First-principles data

DFT (r2SCAN) gives CaFCl [P63/mmc, hexagonal] a calculated electronic band gap of 6.23 eV.
hybrid DFT (HSE06) predicts that ordered In0.5Al0.25Ga0.25Se0.5Te0.5 [Pm, monoclinic] has a calculated electronic band gap of 0.94 eV.